{"formula": "AuSr8P5", "sg": "I-4", "case": "Se at the P position (site 2 of 2), 1 in 10", "xc": "DFT (r2SCAN)", "net spin moment of the cell [μB]": 1, "largest spin moment on one atom [μB]": 0.132}
{"formula": "HCrO2", "sg": "Cc", "case": "neutral vacant Cr site, 32-atom cell", "xc": "r2SCAN+rVV10", "remark": "doubtful: the moment doesn't fit the electron count, so bands are partly filled on this k-mesh", "net spin moment of the cell [μB]": 1.435, "largest spin moment on one atom [μB]": 2.435}
{"formula": "Ga5Al3Te3Se5", "sg": "P3m1", "case": "Fe substituting for Ga (site 4 of 5), 1 in 15", "xc": "r2SCAN+D3(BJ)", "remark": "doubtful: the moment doesn't fit the electron count, so bands are partly filled on this k-mesh", "net spin moment of the cell [μB]": 4.634, "largest spin moment on one atom [μB]": 3.608}
{"formula": "bismuth oxyselenide", "sg": "I4/mmm", "case": "Si at the Se position, 1 in 5", "xc": "LAK", "net spin moment of the cell [μB]": 2}
{"formula": "chalcopyrite silver aluminum telluride", "case": "Cr at the Al position, 1 in 10", "xc": "DFT-PBEsol", "net spin moment of the cell [μB]": 3, "largest spin moment on one atom [μB]": 3.173}
{"formula": "Al4PAsSb2", "sg": "R3m", "case": "Ge substituting for Al (next to 1 As and 3 P), 1 in 16", "xc": "DFT (r2SCAN)", "remark": "doubtful: the moment doesn't fit the electron count, so bands are partly filled on this k-mesh", "net spin moment of the cell [μB]": 0.559, "largest spin moment on one atom [μB]": 0.093}
{"formula": "CoTlF6", "sg": "R-3", "case": "Sc at the Co position, 1 in 4", "xc": "HISS", "net spin moment of the cell [μB]": 12, "largest spin moment on one atom [μB]": 3.374}
{"formula": "RbAuF6", "sg": "R-3", "case": "neutral F vacancy, 24-atom cell", "xc": "DFT-PBEsol", "net spin moment of the cell [μB]": 1, "largest spin moment on one atom [μB]": 0.380}
{"formula": "tungstenite (tungsten disulfide)", "sg": "P63/mmc", "case": "Ba at the W position, 1 in 8", "xc": "DD-RSH-CAM", "remark": "doubtful: the moment doesn't fit the electron count, so bands are partly filled on this k-mesh", "net spin moment of the cell [μB]": 3.5, "largest spin moment on one atom [μB]": 0.520}
{"formula": "SnCaAs2O8", "sg": "C2/m", "case": "neutral vacant Ca site, 48-atom cell", "xc": "BLYP", "net spin moment of the cell [μB]": 2, "largest spin moment on one atom [μB]": 0.495}
{"formula": "MgH4O2I2", "sg": "C2/m", "case": "Te at the I position, 1 in 6", "xc": "DFT (LDA)", "net spin moment of the cell [μB]": 0.999, "largest spin moment on one atom [μB]": 0.366}
{"formula": "Rh2Yb", "sg": "Fd-3m", "case": "neutral Rh on the Yb site, 24-atom cell", "xc": "hybrid DFT (HSE06)", "remark": "doubtful", "net spin moment of the cell [μB]": 5.714}
{"formula": "wadsleyite (magnesium orthosilicate)", "case": "Na at the Mg position (site 1 of 3), 1 in 8", "xc": "r2SCAN+D3(BJ)", "net spin moment of the cell [μB]": 1, "largest spin moment on one atom [μB]": 0.269}
{"formula": "SnGe5", "sg": "P63mc", "case": "neutral vacant Ge site (site 4 of 5), 48-atom cell", "xc": "DFT (r2SCAN)", "remark": "doubtful", "net spin moment of the cell [μB]": 0.222, "largest spin moment on one atom [μB]": 0.091}
{"formula": "stannite ZnCu2SiTe4", "sg": "I-42m", "case": "Ta at the Cu position, 1 in 10", "xc": "DFT (r2SCAN)", "remark": "doubtful: the moment doesn't fit the electron count, so bands are partly filled on this k-mesh", "net spin moment of the cell [μB]": 1.25, "largest spin moment on one atom [μB]": 0.671}
{"formula": "Bi2IrMg6", "sg": "P31m", "case": "Mn at the Ir position, 1 in 6", "xc": "DFT (r2SCAN)", "remark": "doubtful", "net spin moment of the cell [μB]": 3.291}
{"formula": "lanthana", "sg": "R-3c", "case": "N at the O position, 1 in 18", "xc": "DFT-PBEsol", "net spin moment of the cell [μB]": 1, "largest spin moment on one atom [μB]": 0.677}
{"formula": "CoLi17O18", "sg": "R3m", "case": "far pair", "xc": "DFT-PBEsol", "remark": "doubtful: the cell isn't fully relaxed", "net spin moment of the cell [μB]": 4, "largest spin moment on one atom [μB]": 2.650, "interaction energy of the pair (negative for attraction) [eV]": -3.423}
{"formula": "Si2CN4", "sg": "Pc", "case": "Ni at the Si position, 1 in 8", "xc": "WC", "net spin moment of the cell [μB]": 3.992, "largest spin moment on one atom [μB]": 1.668}
{"formula": "NaAgN2O4", "sg": "Fdd2", "case": "neutral O vacancy (3-fold site), 32-atom cell", "xc": "TPSS", "net spin moment of the cell [μB]": 2, "largest spin moment on one atom [μB]": 0.728}
{"formula": "WAg2Se4", "case": "Nb at the W position in a sheet, 1 in 4", "xc": "DFT-PBEsol", "remark": "doubtful", "net spin moment of the cell [μB]": 0.500, "largest spin moment on one atom [μB]": 0.049}
{"formula": "Sr3V2O8", "sg": "R-3m", "case": "Sc substituting for Sr (6-fold site), 1 in 12", "xc": "DFT (r2SCAN)", "net spin moment of the cell [μB]": 1, "largest spin moment on one atom [μB]": 0.121}
{"formula": "MoWS3Se", "sg": "Imm2", "case": "neutral vacant Mo site (site 2 of 2), 24-atom cell", "xc": "DD-RSH-CAM", "remark": "doubtful: the moment doesn't fit the electron count, so bands are partly filled on this k-mesh", "net spin moment of the cell [μB]": 1.5, "largest spin moment on one atom [μB]": 0.200}
{"formula": "α-cristobalite germania", "case": "W at the Ge position, 1 in 8", "xc": "DFT-PBEsol", "remark": "doubtful: the moment doesn't fit the electron count, so bands are partly filled on this k-mesh", "net spin moment of the cell [μB]": 1.712, "largest spin moment on one atom [μB]": 1.028}
{"formula": "MgO8Cl2", "sg": "P21/c", "case": "F at the O position (site 4 of 4), 1 in 32", "xc": "WC", "net spin moment of the cell [μB]": 1, "largest spin moment on one atom [μB]": 0.251}
{"formula": "cesium tribromide", "sg": "R-3m", "case": "S at the Br position (2-fold site), 1 in 24", "xc": "PBEsol+SOC", "net spin moment of the cell [μB]": 0.999, "largest spin moment on one atom [μB]": 0.400, "largest orbital moment on one atom, in size [μB]": 0.337}
{"formula": "Ga3AlP2As2", "sg": "Cmm2", "case": "O substituting for P, 1 in 8", "xc": "MS-PBEl", "net spin moment of the cell [μB]": 0.926, "largest spin moment on one atom [μB]": 0.198}
{"formula": "lithium hexafluorohafnate", "sg": "P-31m", "case": "neutral N in an interstitial position, 27-atom cell", "xc": "DFT-PBEsol", "remark": "doubtful: a missing or small moment may come from starting with too little spin, or none", "net spin moment of the cell [μB]": 1, "largest spin moment on one atom [μB]": 0.487}
{"formula": "Al3Ga5P3As5", "sg": "P3m1", "case": "neutral Al on the P site (site 2 of 3), 48-atom cell", "xc": "r2SCAN+D4", "remark": "doubtful: the moment doesn't fit the electron count, so bands are partly filled on this k-mesh", "net spin moment of the cell [μB]": 1.75, "largest spin moment on one atom [μB]": 0.256}
{"formula": "YCaNaF6", "sg": "P3", "case": "neutral vacant F site (next to 1 Ca, 8 F, 1 Na and 2 Y), 27-atom cell", "xc": "MGGAC", "net spin moment of the cell [μB]": 1.008, "largest spin moment on one atom [μB]": 0.161}
{"formula": "Fe2YO4", "sg": "P2/m", "case": "Co at the Fe position, 1 in 8", "xc": "DFT (r2SCAN)", "net spin moment of the cell [μB]": 1.008, "largest spin moment on one atom [μB]": 3.841}
{"formula": "ZnN6", "sg": "C2", "case": "Au at the Zn position, 25% Au", "xc": "DFT (LDA)", "net spin moment of the cell [μB]": 1, "largest spin moment on one atom [μB]": 0.364}